With rev-vdW-DF2//r2SCAN+rVV10, we obtain for the reaction MoF6 → MoF5* + F* on clean (111) facet of Ir (cell footprint 1.02 nm²) (remark: r2SCAN+rVV10 missed its lab check on barriers; a higher saddle may lie on the way; the adsorbed molecule has a nearly broken bond; the saddle may be that of another motion) an activation barrier from the adsorbed state of 0.21 eV.